Relaxed structures from a DFT study of Al on Ge's site next to Y on Ge's site in GeO2 (P3121)

They can include metastable forms, forms that only their symmetry keeps from distorting, and reference structures, such as a clean host or a free molecule. Many lattices were held, and may come from another functional. Learned potentials proposed many of the starting structures, and made any amorphous part.

A supercell with the defect (1 Al, 40 Ge, 84 O and 1 Y atoms, charge -1, net moment 1 μB), relaxed in HSE06:
126
Lattice="-2.4936 4.3191 -11.3491 12.4682 -4.3191 0 -9.9746 -8.6383 0" pbc="T T T"
Ge -3.611 -6.267 -11.343
Ge -1.096 -1.938 -11.312
Ge -3.587 2.383 -11.322
O -9.12 -4.7 -10.873
O -6.837 -0.43 -10.862
O 0.757 -4.762 -10.792
O -4.192 -4.722 -10.798
O -1.68 -0.396 -10.783
O 3.235 -0.442 -10.841
O 8.26 -0.415 -10.746
O 1.231 -7.397 -10.013
O -3.728 -7.315 -9.953
O 3.576 -3.083 -10.037
O -6.251 -3.006 -10
O -1.246 -3.02 -9.953
O -3.686 1.311 -9.963
O 1.27 1.311 -10.003
Ge -10.167 -4.356 -9.524
Ge 4.6 -4.38 -9.51
Ge -5.222 -4.299 -9.462
Ge 2.273 0.004 -9.459
Ge -0.243 -4.337 -9.431
Ge -2.669 0.026 -9.403
Ge 7.199 -0.025 -9.415
O -1.122 2.888 -9.097
O 3.622 -5.712 -8.977
O -6.267 -5.59 -8.951
O 6.11 -1.31 -9.001
O -1.28 -5.641 -8.932
O -3.706 -1.28 -8.916
O 1.227 -1.274 -8.915
O -9.253 -3.958 -8.09
O 5.546 -3.955 -8.124
O -4.255 -3.868 -8.08
O 0.736 -3.895 -8.058
O -1.644 0.406 -8.051
O 3.315 0.416 -8.125
O -1.854 -8.231 -7.971
Ge 6.314 -2.459 -7.684
Ge -6.088 -6.671 -7.593
Ge 3.817 -6.733 -7.572
Ge -0.937 1.951 -7.623
Ge -1.229 -6.656 -7.515
Ge -3.629 -2.341 -7.54
Ge 1.351 -2.348 -7.546
O 7.939 -2.694 -7.275
O 0.73 1.673 -7.157
O -4.438 -6.839 -7.091
O 0.415 -6.927 -7.018
O -7.007 -2.617 -7.049
O -2.003 -2.6 -6.99
O 2.994 -2.59 -7.045
O 0.84 -10.232 -6.29
O 5.536 -1.758 -6.259
O 2.954 -6.081 -6.211
O -6.886 -6.037 -6.178
O -2.062 -5.922 -6.178
O -4.522 -1.679 -6.201
O 0.493 -1.697 -6.178
Ge -8.544 -6.284 -5.712
Ge 1.322 -6.313 -5.665
Ge 6.312 -6.257 -5.683
Ge 3.906 -1.948 -5.699
Y 8.851 -1.759 -5.659
Ge -3.71 -6.174 -5.643
Ge -1.143 -1.926 -5.628
O 5.667 -4.723 -5.197
O -4.313 -4.599 -5.19
O 3.288 -0.404 -5.189
O 3.344 -9.065 -5.141
O 0.76 -4.768 -5.113
O -1.778 -0.415 -5.081
O -1.769 -8.441 -4.838
O -8.725 -7.356 -4.347
O 1.214 -7.426 -4.33
O 6.175 -7.27 -4.27
O -4.007 -7.174 -4.279
O -1.234 -3.01 -4.267
O 3.728 -2.988 -4.31
O 8.668 -3.083 -4.079
Ge 2.275 -8.703 -3.815
Ge -5.274 -4.272 -3.774
Ge 4.739 -4.299 -3.783
Ge 2.291 -0.001 -3.821
Ge 9.693 -4.365 -3.676
Ge -0.223 -4.317 -3.747
Al -3.007 -8.354 -3.523
O 1.241 -10.006 -3.297
O 3.688 -5.589 -3.264
O 1.275 -1.305 -3.291
O 6.226 -1.248 -3.263
O -1.254 -5.593 -3.202
O -6.332 -5.549 -3.244
O -3.716 -1.44 -3.226
O -6.713 -8.2 -2.442
O 3.21 -8.225 -2.421
O -4.263 -3.975 -2.379
O 0.783 -3.889 -2.389
O 5.76 -3.905 -2.434
O 10.772 -3.992 -2.333
O -1.876 -8.117 -2.243
Ge 6.403 -2.348 -1.961
Ge 1.362 -11.051 -1.894
Ge -6.119 -6.655 -1.916
Ge 3.842 -6.687 -1.921
Ge 1.394 -2.341 -1.897
Ge -1.134 -6.642 -1.807
Ge -3.614 -2.458 -1.831
O 3.02 -11.217 -1.395
O -4.472 -6.914 -1.402
O 5.494 -6.916 -1.432
O 3.03 -2.584 -1.375
O 0.519 -6.879 -1.329
O -1.977 -2.655 -1.294
O 8.005 -2.638 -1.336
O 0.516 -1.647 -0.561
O -4.409 -10.384 -0.536
O 0.522 -10.353 -0.535
O 3.037 -6.064 -0.505
O 7.977 -6.112 -0.48
O -6.965 -6.045 -0.516
O -1.99 -5.914 -0.462
Ge 3.861 -10.607 -0.001
Ge -3.631 -6.251 -0.016
Ge 6.314 -6.302 -0.022
Ge 3.93 -1.944 -0.025
